Relaxed structures from a DFT study of Cd on Hf's site in HfZrO4 (P-1)

They can include metastable forms and reference structures, such as a clean host or a free molecule. Learned potentials proposed many of the starting structures, and made any amorphous part.

A periodic cell (CdHf23O96Zr24, charge -1, atomic moments summing to 0.9 μB), relaxed in r2SCAN with forces of up to 0.10 eV/Å left:
144
Lattice="4.2063 -10.4216 -5.2528 -4.2767 -10.3946 5.2606 -6.9153 -0.0147 -10.4522" pbc="T T T"
Zr -3.566 -10.619 -14.167
O -2.599 -9.163 -12.861
O -4.35 -11.329 -12.259
O -4.354 -6.127 -12.258
Zr -0.915 -10.197 -12.018
Hf -3.155 -12.81 -11.555
Hf -3.138 -7.63 -11.557
O -4.874 -13.89 -11.255
O -4.879 -8.685 -11.254
O -6.718 -11.687 -10.55
O -1.58 -11.705 -10.583
O -6.708 -6.499 -10.556
O -6.664 -1.317 -10.55
O -2.035 -9.14 -10.323
O -3.888 -6.964 -9.65
O -3.901 -12.163 -9.647
Cd -5.613 -18.355 -9.383
Hf -5.627 -13.237 -9.353
Hf -5.603 -8.039 -9.366
Hf -0.474 -8.036 -9.383
Hf -5.589 -2.837 -9.359
Zr -7.868 -15.853 -8.921
Zr -2.708 -15.824 -8.936
Zr -7.83 -10.641 -8.906
Zr -2.7 -10.644 -8.946
Zr -2.685 -5.453 -8.947
Zr -7.832 -5.435 -8.921
O -4.466 -14.765 -8.66
O 0.689 -9.558 -8.687
O -4.431 -9.549 -8.657
O -4.422 -4.36 -8.665
O -1.118 -11.778 -7.965
O -1.097 -6.579 -7.963
O -6.35 -16.917 -7.858
O -6.256 -11.767 -7.944
O -6.232 -6.57 -7.949
O -6.231 -1.395 -7.941
O -1.626 -14.261 -7.728
O -6.766 -14.247 -7.706
O -6.726 -9.061 -7.719
O -1.604 -9.067 -7.721
O -6.727 -3.868 -7.71
O -3.449 -16.49 -7.024
O -8.571 -11.292 -6.984
O -3.419 -11.291 -7.017
O 1.712 -11.287 -7.038
O -8.541 -6.071 -7.005
O -3.394 -6.089 -7.023
Zr -0.024 -10.196 -6.751
Zr -5.196 -15.414 -6.734
Zr -5.153 -10.2 -6.729
Zr -5.121 -4.976 -6.74
Hf -2.289 -18.008 -6.327
Hf -7.402 -12.804 -6.286
Hf -2.266 -12.807 -6.308
Hf -7.312 -7.559 -6.32
Hf -2.237 -7.606 -6.312
O -9.07 -8.665 -6.187
O 1.146 -8.664 -6.059
O -4.003 -19.074 -6.033
O -9.122 -13.885 -6.006
O -3.981 -13.878 -6.03
O -3.952 -8.68 -6.028
O -3.936 -3.468 -6.029
O -0.712 -16.902 -5.353
O -5.717 -6.474 -5.351
O -5.836 -16.906 -5.303
O -5.821 -11.702 -5.332
O -0.69 -11.694 -5.342
O -0.675 -6.489 -5.344
O -6.299 -14.353 -5.098
O -1.165 -14.34 -5.111
O -6.271 -9.14 -5.112
O -1.156 -9.141 -5.108
O -6.262 -3.922 -5.099
O -1.129 -3.936 -5.113
O -7.949 -6.944 -4.462
O -3.027 -17.357 -4.421
O -8.119 -12.209 -4.374
O -3.013 -12.155 -4.412
O 2.124 -12.146 -4.432
O -2.985 -6.96 -4.405
O 2.117 -6.959 -4.436
O -2.965 -1.761 -4.401
Hf -4.74 -13.225 -4.13
Hf 0.408 -13.216 -4.144
Hf -4.721 -8.021 -4.132
Hf 0.416 -8.031 -4.144
Hf -4.693 -2.809 -4.132
Zr -1.84 -15.84 -3.706
Zr -6.973 -10.629 -3.675
Zr -1.821 -10.635 -3.701
Zr -1.803 -5.433 -3.706
O 1.562 -14.741 -3.455
O -3.567 -14.734 -3.421
O -8.683 -9.681 -3.392
O -3.548 -9.537 -3.422
O 1.577 -9.549 -3.446
O -3.538 -4.339 -3.425
O -0.26 -16.971 -2.749
O -5.347 -11.775 -2.702
O -0.24 -11.769 -2.723
O -5.34 -6.553 -2.711
O -0.228 -6.568 -2.729
O -0.77 -19.458 -2.531
O -5.872 -14.261 -2.475
O -0.741 -14.254 -2.488
O -0.727 -9.057 -2.489
O -5.853 -9.046 -2.487
O -0.712 -3.842 -2.495
O -2.571 -16.491 -1.797
O -2.54 -11.277 -1.779
O -2.519 -6.074 -1.774
O -7.642 -11.286 -1.727
Zr -4.283 -15.391 -1.499
Zr 0.838 -15.376 -1.517
Zr -4.278 -10.188 -1.508
Zr 0.866 -10.193 -1.522
Zr -4.248 -4.979 -1.498
Zr 0.874 -4.989 -1.519
Hf -1.384 -18 -1.076
Hf -6.487 -12.794 -1.059
Hf -1.369 -12.792 -1.068
Hf -1.353 -7.599 -1.074
Hf -1.34 -2.386 -1.066
O -3.089 -13.867 -0.783
O -3.076 -8.671 -0.783
O -3.06 -3.45 -0.798
O 0.068 -16.776 -0.17
O -4.929 -11.681 -0.08
O -0.377 -19.593 0.028
O -0.291 -14.282 0.14
O -5.402 -9.123 0.124
O -0.277 -9.127 0.128
O -0.251 -3.929 0.123
O -2.135 -12.121 0.829
O -2.111 -6.944 0.827
Hf -3.843 -13.219 1.116
Hf -3.841 -8.003 1.104
Zr -6.067 -10.616 1.543
O -2.68 -14.726 1.82
O -2.649 -9.508 1.845
O -4.472 -11.748 2.535
Zr -3.436 -10.206 3.741

A periodic cell (CdHf23O96Zr24, charge +1, atomic moments summing to 0.9 μB), relaxed in r2SCAN with forces of up to 0.18 eV/Å left:
144
Lattice="4.2063 -10.4216 -5.2528 -4.2767 -10.3946 5.2606 -6.9153 -0.0147 -10.4522" pbc="T T T"
Zr -3.602 -10.647 -14.197
O -2.411 -9.161 -12.897
O -4.361 -6.106 -12.252
O -4.311 -11.297 -12.246
Zr -1.005 -10.267 -11.848
Hf -3.129 -7.585 -11.551
Hf -3.193 -12.822 -11.541
O -4.893 -13.87 -11.263
O -4.838 -8.682 -11.266
O -6.712 -11.691 -10.553
O -6.7 -6.485 -10.554
O -6.665 -1.313 -10.565
O -1.611 -11.697 -10.536
O -2.068 -9.141 -10.293
O -3.89 -6.931 -9.66
O -3.899 -12.186 -9.614
Cd -5.874 -18.381 -9.413
Hf -5.643 -13.226 -9.354
Hf -5.598 -8.016 -9.387
Hf -0.484 -8.028 -9.354
Hf -5.587 -2.802 -9.364
Zr -7.894 -15.824 -8.917
Zr -2.641 -15.704 -8.856
Zr -7.861 -10.639 -8.937
Zr -2.722 -10.64 -8.899
Zr -7.824 -5.428 -8.906
Zr -2.697 -5.422 -8.935
O -4.491 -14.853 -8.734
O -4.437 -9.534 -8.653
O 0.684 -9.545 -8.667
O -4.415 -4.297 -8.638
O -1.129 -6.561 -7.951
O -1.125 -11.785 -7.947
O -6.251 -11.741 -7.944
O -6.243 -6.565 -7.95
O -6.185 -1.346 -7.936
O -6.359 -16.881 -7.848
O -1.621 -14.263 -7.721
O -6.756 -14.216 -7.719
O -6.737 -9.055 -7.74
O -1.615 -9.056 -7.709
O -6.737 -3.845 -7.695
O -8.592 -11.325 -7.057
O 1.695 -11.296 -7.052
O -3.413 -16.401 -6.968
O -3.412 -11.263 -6.986
O -3.433 -6.066 -7.011
O -8.554 -6.123 -6.892
Zr -5.138 -10.186 -6.754
Zr -5.211 -15.414 -6.736
Zr -0.028 -10.188 -6.745
Zr -5.154 -4.973 -6.734
Hf -7.369 -7.683 -6.364
Hf -2.338 -18.023 -6.346
Hf -7.403 -12.776 -6.312
Hf -2.254 -12.794 -6.285
Hf -2.237 -7.581 -6.312
O -3.994 -13.844 -6.064
O 1.108 -8.637 -6.063
O -4.031 -19.136 -5.995
O -9.092 -13.869 -5.971
O -3.975 -8.631 -6.042
O -3.961 -3.42 -6.049
O -9 -8.803 -5.939
O -0.731 -16.905 -5.366
O -5.833 -16.894 -5.298
O -5.798 -11.701 -5.331
O -0.681 -11.687 -5.328
O -5.926 -6.465 -5.31
O -0.684 -6.457 -5.334
O -6.313 -14.331 -5.097
O -1.167 -14.337 -5.115
O -6.248 -9.156 -5.123
O -1.173 -9.121 -5.102
O -6.239 -3.886 -5.08
O -1.168 -3.887 -5.128
O -3.009 -1.671 -4.484
O -3.04 -17.379 -4.429
O -3.002 -12.158 -4.406
O 2.126 -12.156 -4.427
O -8.182 -11.991 -4.427
O -3.005 -6.912 -4.417
O 2.113 -6.949 -4.432
Hf -4.709 -13.258 -4.155
Hf 0.404 -13.23 -4.134
Hf -4.68 -8.003 -4.133
Hf 0.411 -8.013 -4.137
O -7.846 -7.254 -4.099
Hf -4.662 -2.791 -4.12
Zr -1.845 -15.853 -3.723
Zr -6.789 -10.668 -3.729
Zr -1.798 -10.626 -3.704
Zr -1.787 -5.402 -3.704
O -3.582 -14.759 -3.444
O 1.576 -14.746 -3.424
O -3.53 -9.525 -3.435
O 1.585 -9.532 -3.437
O -3.533 -4.311 -3.418
O -7.842 -8.24 -3.161
O -0.264 -16.957 -2.757
O -5.355 -11.767 -2.739
O -0.218 -11.765 -2.721
O -5.347 -6.562 -2.715
O -0.225 -6.548 -2.724
O -0.765 -19.438 -2.544
O -0.749 -14.254 -2.503
O -5.877 -14.229 -2.479
O -5.777 -9.086 -2.489
O -0.716 -9.046 -2.489
O -0.717 -3.833 -2.494
O -7.713 -11.173 -1.898
O -2.594 -16.483 -1.813
O -2.525 -11.275 -1.794
O -2.517 -6.071 -1.783
Zr -4.296 -15.37 -1.5
Zr 0.817 -15.378 -1.513
Zr -4.219 -10.164 -1.481
Zr 0.87 -10.18 -1.518
Zr -4.226 -4.993 -1.474
Zr 0.877 -4.964 -1.507
Hf -1.429 -17.996 -1.097
Hf -6.526 -12.754 -1.085
Hf -1.365 -12.795 -1.081
Hf -1.337 -7.581 -1.074
Hf -1.339 -2.374 -1.081
O -3.099 -13.862 -0.797
O -3.054 -8.654 -0.784
O -3.051 -3.462 -0.78
O 0.04 -16.775 -0.177
O -4.951 -11.661 -0.116
O -0.494 -19.635 -0.004
O -0.297 -14.281 0.131
O -5.4 -9.109 0.114
O -0.253 -9.114 0.113
O -0.238 -3.92 0.139
O -2.151 -12.109 0.788
O -2.102 -6.919 0.835
Hf -3.856 -13.193 1.099
Hf -3.84 -7.992 1.099
Zr -6.056 -10.582 1.544
O -2.688 -14.689 1.833
O -2.648 -9.486 1.828
O -4.488 -11.737 2.512
Zr -3.395 -10.162 3.73

A periodic cell (CdHf11O48Zr12, charge +1, atomic moments summing to 0.9 μB), relaxed in r2SCAN with forces of up to 0.14 eV/Å left:
72
Lattice="-6.0065 5.1987 -5.2178 -6.0416 -5.2094 -5.2139 -3.3502 0.0228 10.493" pbc="T T T"
O -8.595 -0.782 -7.151
Zr -10.332 0.195 -6.612
Hf -7.458 -2.354 -6.336
Hf -7.333 2.807 -6.282
O -9.057 1.716 -5.995
O -6.516 -4.003 -5.252
O -10.968 -1.266 -5.297
O -6.241 1.348 -5.08
O -11.386 1.285 -5.04
O -8.18 -1.708 -4.457
O -8.089 3.472 -4.414
Cd -5.01 -2.724 -4.22
Hf -9.853 -2.829 -4.123
Hf -9.805 2.403 -4.118
Zr -12.081 -0.231 -3.654
Zr -6.937 -0.189 -3.702
O -8.644 0.898 -3.395
O -10.484 -1.374 -2.708
O -5.284 3.894 -2.718
O -5.423 -1.257 -2.627
O -10.957 1.339 -2.478
O -5.812 1.402 -2.494
O -5.794 -3.93 -2.414
O -12.772 -0.874 -1.754
O -7.692 -0.925 -1.789
O -2.496 -0.844 -1.781
O -7.659 4.298 -1.79
Zr -9.343 0.199 -1.511
Zr -4.274 0.19 -1.518
Zr -14.514 0.234 -1.445
Hf -6.453 -2.384 -1.066
Hf -6.477 2.812 -1.078
O -3.151 1.828 -0.892
O -8.161 -3.499 -0.782
O -8.177 1.748 -0.78
O -9.992 -1.315 -0.097
O -4.881 -1.277 -0.073
O -10.427 1.213 0.107
O -5.39 1.265 0.146
O -7.195 -1.743 0.844
O -12.35 -1.646 0.848
O -7.234 3.471 0.828
Hf -8.898 -2.827 1.082
Hf -8.914 2.388 1.128
Zr -10.989 -0.272 1.518
Zr -0.9 -0.204 1.51
Zr -6.013 -0.218 1.567
O -7.801 -4.344 1.837
O -7.744 0.862 1.835
O -2.649 0.888 1.81
O -12.36 1.581 1.86
O -9.555 -1.368 2.504
O -4.443 -1.372 2.541
O -9.544 3.852 2.568
O -10.12 -3.826 2.705
O -4.946 1.344 2.762
O -10.015 1.356 2.779
O -6.727 -0.893 3.601
Zr -3.365 0.214 3.732
Zr -8.441 0.272 3.781
Hf -5.562 -2.497 4.124
Hf -5.556 2.831 4.155
O -7.264 -3.512 4.443
O -7.277 1.802 4.464
O -9.325 -1.112 5.066
O -4.178 -1.28 5.214
O -9.091 3.949 5.187
O -4.456 1.297 5.35
Hf -8.027 2.437 6.368
O -6.091 -2.426 6.471
Zr -5.06 -0.097 6.865
O -6.906 0.761 6.95

A periodic cell (CdHf11O48Zr12, charge +1, net moment 1 μB), relaxed in HSE06 with forces of up to 0.20 eV/Å left:
72
Lattice="-6.0065 5.1987 -5.2178 -6.0416 -5.2094 -5.2139 -3.3502 0.0228 10.493" pbc="T T T"
O -8.618 -0.759 -7.186
Zr -10.365 0.131 -6.582
Hf -7.46 -2.371 -6.336
Hf -7.404 2.79 -6.337
O -9.105 1.662 -5.997
O -10.992 -1.298 -5.279
O -6.521 -4.023 -5.244
O -6.254 1.316 -5.101
O -11.413 1.248 -5.032
O -8.19 -1.691 -4.474
O -8.11 3.455 -4.441
Cd -4.992 -2.778 -4.209
Hf -9.851 -2.847 -4.116
Hf -9.82 2.373 -4.118
Zr -6.936 -0.208 -3.711
Zr -12.097 -0.252 -3.638
O -8.631 0.889 -3.375
O -10.504 -1.376 -2.7
O -5.412 -1.269 -2.657
O -5.312 3.868 -2.713
O -10.946 1.31 -2.463
O -5.819 1.367 -2.504
O -5.742 -3.966 -2.429
O -7.709 -0.957 -1.827
O -12.823 -0.932 -1.787
O -2.479 -0.768 -1.751
O -7.678 4.267 -1.828
Zr -9.341 0.185 -1.514
Zr -4.268 0.189 -1.525
Zr -14.518 0.218 -1.427
Hf -6.447 -2.397 -1.085
Hf -6.49 2.788 -1.087
O -3.17 1.832 -0.88
O -8.151 -3.541 -0.77
O -8.181 1.696 -0.76
O -10.001 -1.296 -0.093
O -4.889 -1.294 -0.097
O -10.469 1.229 0.145
O -5.39 1.237 0.146
O -7.203 -1.717 0.805
O -12.365 -1.623 0.825
O -7.257 3.497 0.798
Hf -8.882 -2.831 1.084
Hf -8.91 2.379 1.133
Zr -10.997 -0.279 1.521
Zr -0.919 -0.24 1.488
Zr -6.021 -0.231 1.56
O -2.623 0.881 1.818
O -7.753 -4.3 1.905
O -7.712 0.877 1.862
O -12.076 2.225 2.055
O -9.586 -1.365 2.491
O -4.469 -1.376 2.52
O -9.577 3.851 2.542
O -10.075 -3.828 2.726
O -9.989 1.306 2.771
O -4.928 1.318 2.766
O -6.778 -0.955 3.545
Zr -3.354 0.197 3.722
Zr -8.447 0.252 3.778
Hf -5.58 -2.499 4.114
Hf -5.564 2.822 4.159
O -7.258 1.733 4.489
O -7.222 -3.622 4.576
O -9.309 -1.146 5.066
O -4.138 -1.277 5.159
O -9.119 3.929 5.169
O -4.44 1.297 5.359
O -6.09 -2.024 6.382
Hf -8.043 2.418 6.356
Zr -5.05 -0.065 6.86
O -6.871 0.817 7

A periodic cell (CdHf11O48Zr12), relaxed in HSE06 with forces of up to 0.45 eV/Å left:
72
Lattice="-6.0065 5.1987 -5.2178 -6.0416 -5.2094 -5.2139 -3.3502 0.0228 10.493" pbc="T T T"
O -8.545 -0.922 -7.024
Zr -10.261 0.198 -6.757
Hf -7.329 -2.413 -6.314
Hf -7.384 2.767 -6.296
O -9.072 1.7 -6.006
O -10.918 -1.293 -5.318
O -6.245 -4.024 -5.217
O -6.268 1.269 -5.091
O -11.352 1.252 -5.018
O -8.111 -1.748 -4.444
O -8.102 3.514 -4.444
Hf -9.801 -2.845 -4.14
Cd -4.706 -2.736 -4.055
Hf -9.776 2.378 -4.106
Zr -11.949 -0.254 -3.656
Zr -6.909 -0.272 -3.69
O -8.579 0.886 -3.367
O -10.488 -1.349 -2.721
O -5.327 3.831 -2.719
O -5.424 -1.274 -2.583
O -10.864 1.337 -2.459
O -5.806 1.351 -2.467
O -5.926 -3.959 -2.348
O -2.525 -0.928 -1.869
O -7.762 -1.025 -1.826
O -12.809 -0.852 -1.758
O -7.669 4.249 -1.842
Zr -14.649 0.078 -1.455
Zr -9.329 0.212 -1.483
Zr -4.25 0.181 -1.509
Hf -6.445 2.826 -1.077
Hf -6.463 -2.408 -1.028
O -3.017 1.681 -0.798
O -8.13 1.686 -0.732
O -8.107 -3.638 -0.548
O -10.049 -1.291 -0.097
O -4.899 -1.292 -0.06
O -10.497 1.278 0.129
O -5.353 1.268 0.135
O -7.281 -1.637 0.798
O -7.236 3.598 0.825
O -12.333 -1.79 0.856
Hf -9.028 -2.72 1.101
Hf -8.923 2.382 1.106
Zr -6.038 -0.197 1.542
Zr -0.849 -0.193 1.537
Zr -11.22 -0.202 1.569
O -12.915 0.753 1.827
O -7.722 0.94 1.854
O -2.551 0.931 1.871
O -7.503 -3.959 2.178
O -9.593 -1.314 2.529
O -4.435 -1.334 2.513
O -9.556 3.884 2.515
O -10.038 -3.874 2.679
O -4.888 1.36 2.742
O -10.06 1.369 2.759
O -6.729 -0.819 3.439
O -7.4 -3.422 3.537
Zr -8.494 0.232 3.747
Zr -3.301 0.244 3.726
Hf -5.482 -2.316 4.088
Hf -5.605 2.804 4.16
O -7.313 1.743 4.458
O -3.931 -1.255 5.09
O -9.205 -1.192 5.103
O -9.126 3.883 5.168
O -4.497 1.284 5.335
O -6.222 -1.753 5.903
Hf -8.044 2.374 6.374
Zr -5.191 -0.237 6.719
O -6.888 0.831 7.05

A periodic cell (CdHf11O48Zr12, charge -2), relaxed in HSE06 with forces of up to 0.16 eV/Å left:
72
Lattice="-6.0065 5.1987 -5.2178 -6.0416 -5.2094 -5.2139 -3.3502 0.0228 10.493" pbc="T T T"
O -8.525 -0.892 -6.981
Zr -10.248 0.23 -6.739
Hf -7.341 -2.407 -6.277
Hf -7.333 2.836 -6.285
O -9.063 1.751 -6.006
O -10.934 -1.262 -5.312
O -6.387 -4.002 -5.182
O -6.261 1.309 -5.08
O -11.366 1.285 -5.043
O -8.118 -1.753 -4.37
O -8.071 3.488 -4.394
Hf -9.835 -2.822 -4.119
Hf -9.797 2.395 -4.1
Zr -12.054 -0.215 -3.669
Zr -6.912 -0.238 -3.677
O -8.62 0.879 -3.389
O -10.479 -1.35 -2.703
O -5.321 3.843 -2.711
O -5.413 -1.266 -2.601
O -10.92 1.342 -2.462
O -5.821 1.364 -2.476
O -5.924 -3.941 -2.362
O -12.78 -0.88 -1.769
O -7.708 -0.897 -1.771
O -2.509 -0.852 -1.785
O -7.644 4.314 -1.789
Zr -9.375 0.221 -1.481
Zr -4.252 0.207 -1.508
Zr -14.497 0.266 -1.458
Hf -6.464 -2.39 -1.064
Hf -6.455 2.829 -1.071
O -8.219 -3.451 -0.781
O -8.174 1.728 -0.776
O -3.085 1.766 -0.811
O -10.044 -1.271 -0.087
O -4.889 -1.265 -0.057
O -5.378 1.263 0.138
O -10.484 1.271 0.162
O -7.215 -1.734 0.846
O -7.18 3.457 0.841
O -12.324 -1.771 0.865
Hf -8.954 -2.806 1.12
Hf -8.933 2.408 1.118
Zr -0.849 -0.168 1.52
Zr -11.192 -0.209 1.591
Zr -6.036 -0.213 1.557
O -7.791 -4.366 1.779
O -7.755 0.883 1.828
O -2.63 0.865 1.808
O -12.883 0.753 1.89
O -9.574 -1.329 2.527
O -4.461 -1.343 2.532
O -9.56 3.873 2.55
O -10.058 -3.815 2.745
O -10.055 1.374 2.786
O -4.929 1.352 2.751
O -6.763 -0.837 3.457
Zr -3.328 0.227 3.725
Zr -8.5 0.241 3.754
Hf -5.592 -2.371 4.179
Hf -5.57 2.824 4.167
O -7.266 -3.478 4.295
O -7.298 1.748 4.457
O -3.905 -1.249 5.119
O -9.24 -1.147 5.119
O -9.083 3.952 5.169
O -4.483 1.278 5.357
O -6.156 -1.687 6.038
Cd -8.025 -2.729 6.385
Hf -8.037 2.407 6.371
Zr -5.123 -0.203 6.777
O -6.873 0.872 7.074

A periodic cell (CdHf11O48Zr12, charge -1, net moment 1 μB), relaxed in HSE06 with forces of up to 0.24 eV/Å left:
72
Lattice="-6.0065 5.1987 -5.2178 -6.0416 -5.2094 -5.2139 -3.3502 0.0228 10.493" pbc="T T T"
O -8.534 -0.893 -6.994
Zr -10.261 0.222 -6.745
Hf -7.348 -2.398 -6.287
Hf -7.359 2.803 -6.284
O -9.073 1.732 -6.003
O -10.931 -1.267 -5.309
O -6.304 -4.006 -5.195
O -6.267 1.293 -5.077
O -11.368 1.278 -5.028
O -8.114 -1.748 -4.388
O -8.085 3.495 -4.407
Hf -9.83 -2.816 -4.118
Hf -9.795 2.391 -4.1
Zr -6.914 -0.243 -3.672
Zr -12.03 -0.217 -3.649
O -8.618 0.882 -3.376
O -10.49 -1.332 -2.699
O -5.325 3.843 -2.711
O -5.416 -1.269 -2.593
O -5.819 1.363 -2.465
O -5.922 -3.94 -2.359
O -10.917 1.361 -2.447
O -7.721 -0.925 -1.775
O -2.522 -0.883 -1.813
O -7.65 4.302 -1.803
O -12.801 -0.873 -1.74
Zr -14.598 0.161 -1.473
Zr -9.363 0.22 -1.473
Zr -4.255 0.203 -1.502
Hf -6.452 2.834 -1.068
Hf -6.46 -2.39 -1.048
O -8.163 1.724 -0.754
O -3.063 1.74 -0.798
O -8.184 -3.491 -0.711
O -10.046 -1.27 -0.08
O -4.89 -1.267 -0.054
O -5.372 1.275 0.143
O -10.488 1.283 0.157
O -7.229 -1.706 0.845
O -7.206 3.514 0.842
O -12.327 -1.782 0.875
Hf -8.968 -2.784 1.135
Hf -8.924 2.394 1.123
Zr -0.851 -0.18 1.533
Zr -11.197 -0.207 1.587
Zr -6.032 -0.204 1.554
O -7.741 0.9 1.841
O -2.598 0.896 1.825
O -7.723 -4.255 1.933
O -12.895 0.759 1.854
O -9.575 -1.332 2.538
O -4.432 -1.323 2.527
O -9.566 3.878 2.541
O -10.086 -3.84 2.739
O -10.053 1.37 2.784
O -4.91 1.367 2.754
O -6.738 -0.831 3.453
Zr -3.313 0.253 3.724
Zr -8.494 0.238 3.759
O -7.296 -3.43 4.166
Hf -5.48 -2.304 4.151
Hf -5.579 2.823 4.177
O -7.3 1.742 4.467
O -9.227 -1.162 5.12
O -3.908 -1.236 5.121
O -9.11 3.915 5.173
O -4.481 1.279 5.364
O -6.19 -1.714 5.98
Cd -8.042 -2.714 6.401
Hf -8.043 2.395 6.378
Zr -5.157 -0.206 6.766
O -6.887 0.851 7.068

A periodic cell (CdHf11O48Zr12, charge +2), relaxed in HSE06 with forces of up to 0.37 eV/Å left:
72
Lattice="-6.0065 5.1987 -5.2178 -6.0416 -5.2094 -5.2139 -3.3502 0.0228 10.493" pbc="T T T"
O -8.599 -0.769 -7.186
Zr -10.339 0.148 -6.576
Hf -7.41 -2.356 -6.305
Hf -7.412 2.796 -6.286
O -9.112 1.716 -6.041
O -6.29 -3.926 -5.256
O -10.972 -1.261 -5.26
O -6.263 1.328 -5.08
O -11.387 1.283 -4.992
O -8.207 -1.62 -4.494
O -8.119 3.533 -4.432
Hf -9.843 -2.803 -4.102
Hf -9.806 2.426 -4.091
Hf -4.737 2.407 -4.11
Cd -4.798 -2.609 -4.034
Zr -6.955 -0.197 -3.685
Zr -12.071 -0.16 -3.599
O -8.625 0.941 -3.349
O -10.548 -1.314 -2.667
O -5.278 3.912 -2.712
O -5.463 -1.174 -2.56
O -5.83 1.425 -2.472
O -5.701 -3.909 -2.408
O -10.929 1.374 -2.404
O -7.782 -0.996 -1.842
O -2.552 -0.867 -1.833
O -7.625 4.31 -1.842
O -12.881 -0.895 -1.72
Zr -9.337 0.224 -1.484
Zr -4.267 0.241 -1.488
Hf -6.473 2.833 -1.057
Hf -6.455 -2.351 -1.034
O -3.086 1.788 -0.8
O -8.093 -3.575 -0.652
O -8.134 1.715 -0.72
O -12.923 0.879 -0.441
O -10.005 -1.294 -0.057
O -4.898 -1.257 -0.046
O -10.406 1.269 0.187
O -5.374 1.285 0.164
O -12.948 0.459 0.743
O -7.247 -1.652 0.797
O -12.363 -1.605 0.819
O -7.239 3.581 0.867
Hf -8.912 -2.841 1.129
Hf -8.874 2.396 1.155
Zr -0.854 -0.171 1.512
Zr -10.915 -0.248 1.57
Zr -6.03 -0.213 1.569
O -7.716 0.911 1.91
O -2.522 0.994 1.857
O -7.685 -4.134 2.124
O -4.419 -1.303 2.541
O -9.62 3.867 2.535
O -9.534 -1.369 2.557
O -10.161 -3.845 2.695
O -10.054 1.337 2.789
O -4.887 1.359 2.757
O -6.783 -0.988 3.481
Zr -8.755 -5.054 3.682
Zr -3.285 0.268 3.717
Zr -8.444 0.251 3.807
Hf -5.399 -2.31 4.178
Hf -5.545 2.809 4.17
O -7.25 1.742 4.511
O -3.939 -1.237 5.118
O -9.27 -1.136 5.12
O -9.165 3.938 5.171
O -4.466 1.292 5.344
O -6.213 -1.846 6.008
Zr -5.236 -0.211 6.743
O -6.899 0.905 7.054

A periodic cell (CdHf11O48Zr12, charge +2), relaxed in HSE06 with forces of up to 0.39 eV/Å left:
72
Lattice="-6.0065 5.1987 -5.2178 -6.0416 -5.2094 -5.2139 -3.3502 0.0228 10.493" pbc="T T T"
O -8.601 -0.771 -7.206
Zr -10.343 0.145 -6.576
Hf -7.4 -2.374 -6.314
Hf -7.423 2.806 -6.287
O -9.116 1.712 -6.053
O -6.298 -3.944 -5.254
O -10.964 -1.269 -5.264
O -6.295 1.305 -5.085
O -11.386 1.279 -4.988
O -8.202 -1.635 -4.503
O -8.114 3.524 -4.434
Hf -9.837 -2.811 -4.114
Hf -9.809 2.419 -4.09
Hf -4.807 2.359 -4.097
Cd -4.795 -2.597 -4.035
Zr -6.974 -0.22 -3.682
Zr -12.07 -0.18 -3.582
O -8.636 0.926 -3.355
O -10.528 -1.33 -2.679
O -5.287 3.895 -2.713
O -5.461 -1.18 -2.559
O -5.851 1.402 -2.476
O -5.708 -3.919 -2.409
O -10.927 1.363 -2.388
O -7.63 4.306 -1.853
O -7.789 -1.01 -1.844
O -2.555 -0.861 -1.828
O -12.88 -0.963 -1.75
Zr -14.697 0.133 -1.515
Zr -9.336 0.221 -1.478
Zr -4.269 0.24 -1.486
Hf -6.474 2.837 -1.064
Hf -6.454 -2.36 -1.035
O -3.083 1.784 -0.805
O -8.099 -3.578 -0.654
O -8.128 1.708 -0.724
O -12.936 1.108 -0.406
O -10.055 -1.28 -0.056
O -4.899 -1.263 -0.046
O -10.39 1.295 0.199
O -5.372 1.277 0.158
O -12.384 -1.649 0.84
O -7.261 -1.646 0.784
O -12.928 0.542 0.772
O -7.234 3.589 0.823
Hf -8.914 -2.843 1.131
Hf -8.855 2.416 1.152
Zr -0.853 -0.166 1.507
Zr -10.896 -0.194 1.586
Zr -6.029 -0.228 1.564
O -7.706 0.922 1.914
O -2.526 0.984 1.854
O -7.675 -4.142 2.112
O -9.541 -1.361 2.544
O -4.424 -1.315 2.543
O -9.608 3.876 2.547
O -10.126 -3.849 2.708
O -4.893 1.345 2.746
O -10.045 1.344 2.792
O -6.792 -1 3.464
Zr -3.283 0.259 3.713
Zr -8.434 0.239 3.808
Hf -5.551 2.789 4.117
Hf -5.41 -2.309 4.197
O -7.254 1.707 4.539
O -3.931 -1.227 5.123
O -9.267 -1.148 5.115
O -9.148 3.919 5.176
O -4.471 1.307 5.35
O -6.216 -1.777 6.018
Zr -5.213 -0.189 6.756
O -6.876 0.953 7.079
